Computed values

Crystal & System & Theory & Remark & Result \\
\hline
individual N atom on a suspended, defect-free hexagonal bilayer SiO$_2$ membrane & - & r2SCAN+rVV10 & r2SCAN+rVV10 missed the one such barrier measured; the atom probably desorbs more easily than it passes; a lower state that displaces an atom of the sheet isn't counted & barrier to pass through the sheet from its deepest site 0.45 eV \\
activated complex of the insertion AlF$_3$(g) + SiH$_2$(g) → Al(SiH$_2$F)F$_2$(g) & singlet channel, step 2 out of 2 & ωB97X-D3(BJ) & - & abs(ν$_{imag}$) 104 cm-1; Hirshfeld charge of the first reactant fragment -0.16 e \\
reaction 3 Mo(CO)6(g) + 1/3 Si3H8(g) → Mo3Si(s) + 18 CO(g) + 4/3 H2(g) & - & ωB97M-V with measured sublimation enthalpies and rev-vdW-DF2's formation energy of the solid & this method missed its lab check & ΔH$_{rxn}$(298 K) 4.96 eV \\
gaseous In(allyl) & name: (allyl)indium & ωB97M-V without VV10//ωB97X-D3(BJ) & a structure keeps a stray imaginary mode & dipole moment 0.77 D \\
Th at the Σ5 (001) twist grain boundary in fcc Ir & one solute atom per 0.74 nm² & RPBE & only its sign in r2SCAN was checked against measurements & solute-induced change in the work of separation per solute atom in the Rice-Wang model, lowest-energy site on either fracture surface (negative = embrittling) -2.51 eV \\
substitutional Al_Hf defect at the (110) 180° domain wall of Pca2_1 HfO$_2$ & with the tetragonal pattern reversed and the polar layers in register, charge -1, defect at (0, 0, 0) of the non-polar parent's cell, one defect per 73 Å² of wall & PBEsol on r2SCAN+rVV10 geometries & not checked against measurements; uncorrected for its images' field, which can attract the wall & binding energy of the defect to the domain wall, positive for attraction 0.082 eV; magnitude of ΔE between the domains on either side of the wall 0.000 eV \\
monoclinic hafnium dioxide & S substituting for O ($\mathrm{S_{O}}$), direction-averaged, with 1 × 10²⁰ cm⁻³ of neutral defects on threefold O sites, S in a relaxed off-centre position & HSE06 (partly with r2SCAN force constants) + T-matrix and Boltzmann transport & the same calculation in r2SCAN missed its lab check; the host's anharmonic force constants fit less well than usual & κ$_{ph}$ at room temperature for a 20 nm phonon-boundary scattering length 4.70 W/(m K); κ$_{ph}$ at room temperature for a 100 nm phonon-boundary scattering length 7.06 W/(m K); κ$_{ph}$ at room temperature for a 1000 nm phonon-boundary scattering length 9.77 W/(m K) \\
neutral K atom interacting with a neutral Tl atom in vacuum & lowest-energy state found, classical scattering from the repulsive branch, Tl incident on K at rest, as a function of laboratory energy & scalar-relativistic r2SCAN & not checked against measurements & nuclear stopping cross section at 623 eV 812 eV Å²; nuclear stopping cross section at 1868 eV 1470 eV Å²; nuclear stopping cross section at 6227 eV 2640 eV Å²; nuclear stopping cross section at 18682 eV 4100 eV Å² \\
low-density amorphous InGaZnO$_4$ (5.24 g/cm³) & In atom (bonded to 4 O; 3.73 Å from the defect) at an O vacancy holding one H (charge -1; as H on metal; the missing O was bonded to 2 In and 1 Zn; nearest metals In at 1.6 Å, In at 1.8 Å, Zn at 2.2 Å, Zn at 2.6 Å and In at 3.4 Å) & DFT (r2SCAN) & not checked against measurements; a learned potential made the glass; metals trap two of the electrons, and in HSE06 such forms are almost never as stable as charge +1; without the cell's charged background, about 0.2 eV higher per unit of positive charge; with the core hole its sign may differ & In 1s binding energy shift without final-state effects, relative to the In average in the defect-free film 0.30 eV; In 1s binding energy shift in the initial-state approximation, relative to the same atom without the defect 0.13 eV \\
an extra Sr atom in organosilicate glass (SiCOH) with two methyl groups to three Si & charge +1, Fermi level at mid-gap, mean over cells' lowest sites & PBEsol on r2SCAN geometries & not checked against measurements; the glass is a bond-switching model & solution energy relative to bulk Sr -0.26 eV; E$_{sol}$ vs. isolated Sr atom -2.07 eV \\
electron-induced dipolar dissociation of gaseous SnOF into O⁻ and SnF⁺ & - & PBE0-D3(BJ)//ωB97X-D3(BJ) & not checked against measurements & thermochemical reaction threshold ΔE(0 K) 9.32 eV \\
bare NiAl(110) versus amorphous SiO$_2$ with 4.1 OH per nm² & initial uptake of HfCl4 after the inhibitor aniline (100 Pa; a layer with a one-molecule gap in each cell wherever it stays), p$_{precursor}$ = 10 Pa & transition-state theory on optB88-vdW//r2SCAN+rVV10 (no better than guessing on published processes) & r2SCAN+rVV10 missed its lab check on sticking probabilities; first steps on ideal surfaces, not a film's selectivity; one patch of a glass that a learned potential made; the limits are for a further step that takes 1 s or no time; the slab has a lower form; this approach missed its lab check on selectivity; uptake on NiAl(110) is rough & lower-bound log₁₀ uptake-rate ratio, NiAl(110)/SiO$_2$, at 150 °C -10.8; lower-bound log₁₀ uptake-rate ratio, NiAl(110)/SiO$_2$, at 250 °C -7.6; lower-bound log₁₀ uptake-rate ratio, NiAl(110)/SiO$_2$, at 350 °C -8.9; upper limit of lg(R_NiAl(110)/R_SiO$_2$) at T = 150 °C -1.1; upper limit of lg(R_NiAl(110)/R_SiO$_2$) at T = 250 °C 0.0; upper limit of lg(R_NiAl(110)/R_SiO$_2$) at T = 350 °C 0.1 \\
silicon-rich hydrogenated amorphous silicon nitride (SiN:H) with 13% H (modelled as Si52N56H16) & reaction Si-N + H2 → Si-H + H-N of one molecule with one Si-N bond, at one 1.85 Å bond picked for a low transition state, with the attacked Si bonded to 4 N, and the leaving N to 3 Si at angles of 110° and 131° to the bond & PBE0-D3(BJ) on r2SCAN+rVV10 geometries & barely checked against measurements; the glass is a bond-switching model; probably about 0.2 eV too low, to judge by coupled cluster on molecules & ΔE‡ (relative to the separated gas molecule and glass) 1.07 eV; transition-state energy above the molecule's lowest state beside the bond 1.23 eV \\
one iron atom on a free-standing, defect-free hexagonal BN monolayer & - & rev-vdW-DF2 on r2SCAN+rVV10 geometries & the same calculation in r2SCAN+rVV10 missed its lab check & E$_{bind}$ at the most favourable binding site, free-atom reference, positive when bound 0.29 eV; saddle-point energy for passing through, measured from the free-atom limit 4.33 eV \\
HfO$_2$, tetragonal, S.G. P42/nmc, cation sites 12.5% Sc and 12.5% Nb & zero external stress, random alloy modelled by one Hf$_{24}$Sc$_4$Nb$_4$O$_{64}$ SQS & DFT (PBEsol) & the same calculation in r2SCAN+rVV10 missed its lab check & energy referenced to the polar Pca21 structure 54.7 meV per formula unit \\
amorphous InGaZnO_x (In/Ga/Zn molar ratio 2/3/1) & hydroxyl's O at interstitial H (charge +1) & LAK on r2SCAN geometries & such values missed their lab check; a learned potential made the glass; some sites include a lasting rearrangement of the glass & mean abs(C_Q) of ¹⁷O over 8 sites 6.05 MHz; smallest absolute ¹⁷O NQCC (C_Q) of 8 oxygen sites 5.28 MHz; ¹⁷O C_Q magnitude (max of 8 sites) 6.90 MHz; spread (1 s.d.) in the absolute value of the nuclear quadrupole coupling constant C_Q of ¹⁷O among 8 sites 0.49 MHz \\
a-SiCN:H (21 at.% H, Si$_{46}$N$_{32}$C$_{26}$H$_{28}$) & reaction Si-N + H2O → Si-OH + H-N of one molecule with one Si-N bond, for one typical Si–N bond of length 1.81 Å, Si bound to 3 N and 1 C, departing N bound to 3 Si, Si–N–Si angles of 113° and 121° to this bond & PBE0-D3(BJ) on r2SCAN+rVV10 geometries & barely checked against measurements; the glass is a bond-switching model; other bonds change too; this glass's gap and easiest reactions may be those of defects; probably about 0.2 eV too low, to judge by coupled cluster on molecules; the highest of 2 saddles & ΔE‡ (relative to the separated gas molecule and glass) 1.54 eV; transition-state energy above the molecule's lowest state beside the bond 1.93 eV \\
dried a-SiO$_2$ substrate with strained Si exposed at the surface and free OH at 1.4 groups/nm² & reaction SiHCl3 → SiCl3* + H*, supercell area 1.45 nm², p$_{gas}$ = 10 Pa & transition-state theory on r2SCAN+rVV10 & this method missed its lab check on sticking probabilities; one patch of a glass that a learned potential made; the product can fall back, so it assumes a further step that takes 1 s; the slab has a lower form & log₁₀ of the net reaction rate per surface site (s⁻¹) at 150 °C, side reactions ignored -2.4; log₁₀ of the net reaction rate per surface site (s⁻¹) at 250 °C, side reactions ignored -2.0; log₁₀ of the net reaction rate per surface site (s⁻¹) at 350 °C, side reactions ignored -1.8; log₁₀ of the net reaction rate per surface site (s⁻¹) at 450 °C, side reactions ignored -2.5 \\
elementary step Al(CH$_3$)$_3$F* → Al(CH$_3$)$_2$F* + CH$_3$* on Al-terminated γ-phase TiAl(110) & - & r2SCAN+rVV10//rev-vdW-DF2 & the same calculation in rev-vdW-DF2 missed its lab check; the slab's lower magnetic state isn't used & barrier height from the adsorbed reactant to the transition state 0.13 eV \\
Cu(111) (clean surface) & (cyclopentadienyl)tris(dimethylamido)hafnium adsorbed on a full inhibitor layer of 1,2,4-triazole (bound by triazole → C2H2N3* + ½ H2; 5.4 per nm²), 1.48 nm² periodic slab model & transition-state theory on optB88-vdW//r2SCAN+rVV10 & not checked against measurements; with estimated vibrations & Arrhenius activation energy E$_a$,des for desorption of the intact molecule, T = 250 °C 1.61 eV; log10[k$_{des}$,mol (s⁻¹)] at 150 °C 0.2; log10[k$_{des}$,mol (s⁻¹)] at 250 °C 3.9; log10[k$_{des}$,mol (s⁻¹)] at 350 °C 6.4 \\
electron-induced dipolar dissociation of gaseous Lu(OH)$_2$ into Lu(OH)⁺ and OH⁻ & - & r2SCAN-D4//ωB97X-D3(BJ) & not checked against measurements & thermochemical reaction threshold ΔE(0 K) 9.57 eV \\
SiF$_2$(NH$_2$)⁺ formation from gas-phase SiF$_3$(NH$_2$) (e⁻ + SiF$_3$(NH$_2$) → SiF$_2$(NH$_2$)⁺ + F + 2e⁻) & - & CCSD(T)//ωB97X-D3(BJ) & not checked against measurements & thermochemical reaction threshold ΔE(0 K) 14.61 eV \\
hydrogen interstitial (H_i) in amorphous Ga-Zn oxide with Ga:Zn = 1:1 & - & HISS & a learned potential made the glass; not checked against measurements & standard deviation over sites of the (+1/-1) transition level (only hydride configurations counted for charge -1) 0.20 eV \\
the reaction Mo(HCl)NCl2* → MoNCl2* + HCl* on Mo/N-terminated β-Mo2N(001) & - & harmonic transition-state theory on rev-vdW-DF2 & this method missed its lab check on barriers; a bond is so stretched that an adsorbate may be little more than its pieces & base-10 logarithm of the forward reaction rate constant in s⁻¹ at 200 °C 11.6; base-10 logarithm of the forward reaction rate constant in s⁻¹ at 300 °C 11.8; base-10 logarithm of the forward reaction rate constant in s⁻¹ at 400 °C 11.9 \\
polar orthorhombic (Pca21) Hf0.5Zr0.5O2 with Sr on 3.12% of the cation sites and compensating vacancies on 1.56% of the O sites & (111) film at +2% biaxial strain, one quasi-random Zr16Hf15SrO63 cell, single domain, axis 1 the long one and 3 along the polarization as counted from fluorite & r2SCAN+rVV10 & not checked against measurements & stiffness matrix element C11 301 GPa; stiffness matrix element C22 363 GPa; stiffness matrix element C33 364 GPa; stiffness matrix element C23 112 GPa; stiffness matrix element C13 85 GPa; stiffness matrix element C12 111 GPa \\
aqueous conversion of [Ti(C3H4O3)(OH)2(H2O)2] (distorted octahedral, singlet, ligand bound by 1 alcohol O and 1 carboxyl O) to [Ti(C3H4O3)(OH)2(H2O)] (trigonal bipyramidal, singlet, ligand bound by 1 alcohol O and 1 carboxyl O) & balanced by liquid water; ligand, in any protonation state: L-lactate & PBE0-D3(BJ)/SMD//B3LYP-D4 with no outer waters & not checked against measurements & standard Gibbs energy difference (products − reactants) at 25 °C 1.9 kJ mol⁻¹ \\
wurtzite-type AlN with indium substituted on 33.3% of the cation sites & ε = +1% (biaxial), (0001) film, Al$_{32}$In$_{16}$N$_{48}$ SQS supercell, collective wurtzite-to-wurtzite inversion via the layered-hexagonal geometry & DFT-LDA & the same calculation in r2SCAN+rVV10 missed its lab check; real films switch at far lower fields & E$_c$,int from the path's maximum slope, forward direction 35.8 MV/cm; intrinsic coercive field for backward switching, from the steepest slope of the energy path 36.3 MV/cm \\
an adlayer of C2H4 on Rh(211) & 1.07 nm² cell & r2SCAN+rVV10//rev-vdW-DF2 & the slab's lower magnetic state isn't used & mean adsorption energy per adsorbate at 6.6 per nm² (negative values mean binding) -1.28 eV \\
amorphous Al$_2$O$_3$ with 7.2×10¹⁴ OH/cm² & reaction InMe3 → InC2H6* + CH3* (InMe3 = trimethylindium), 1.11 nm² periodic slab model & rev-vdW-DF2//r2SCAN+rVV10 & not checked against measurements; one patch of a glass that a learned potential made; the slab has a lower form & ΔE$_r$ for forming the adsorbed products from the non-interacting reactants, with the surface annealed -1.22 eV \\
neutral Ca atom interacting with a neutral Sc atom in vacuum & lowest state found, referenced to the free atoms & scalar-relativistic MP2 & not checked against measurements; less sure, as one determinant describes the pair poorly & E$_{int}$ at R = 0.6 Å 539.5 eV; E$_{int}$ at R = 2 Å 3.697 eV; E$_{int}$ at R = 2.2 Å 2.902 eV \\
gaseous VBr3 & name: vanadium tribromide & B2GP-PLYP-D3(BJ)//ωB97X-D3(BJ) & not checked against measurements; an electronic state is unsure; spin-contaminated & vertical IP 8.45 eV \\
perovskite SrHfO$_3$ with 1 Al and 1 Nb both substituting for Hf per 8 formula units & lowest arrangement found, stress-free, space group P-1, pseudocubic axes a ≤ b ≤ c, single domain at 0 K and fixed strain & r2SCAN+rVV10 with PBEsol's Born charges and ε∞ & this method missed its lab check & smallest eigenvalue of the static dielectric tensor 28.3; intermediate principal value of the static permittivity tensor 30.1; maximum static dielectric eigenvalue ε$_{max}$ 48.8 \\